Calculated properties

orthorhombic Cu2GeSe3 (Imm2), (010) surface, 5.9 Å film by PBEsol (remark: doubtful: it includes the strain energy of another functional's geometry) => surface energy 0.35 J/m2
Ta (Im-3m), (110) surface, 9.4 Å film by PBEsol (remark: doubtful: it includes the strain energy of another functional's geometry) => surface energy 2.57 J/m2; vs measured: Ta (bcc, Im-3m): mean surface energy = 2.8 J/m²
ZrFePdSi2(100) surface (I-4m2), film 5.8 angstroms in thickness by PBE+rVV10L (remark: doubtful: it includes the strain energy of another functional's geometry) => surface energy 2.38 J/m2
BaNCSCl (P21/m), (010) surface, 4.6 Å film by PET-OMat-S (machine-learned potential) => surface energy 0.15 J/m2
RuO2(110) surface (I41/amd), film 4.0 angstroms in thickness by PBEsol => surface energy 1.79 J/m2
PtAu(11-20) surface (R-3m), film 8.4 angstroms in thickness by EAM (force field) => surface energy 0.88 J/m2
Ba2S3(110) surface (I41md), film 6.5 angstroms in thickness by PBEsol (remark: doubtful: it includes the strain energy of another functional's geometry) => surface energy 0.47 J/m2
tetragonal HfO2(100) surface, film 5.3 angstroms in thickness by r²SCAN => surface energy 2.01 J/m2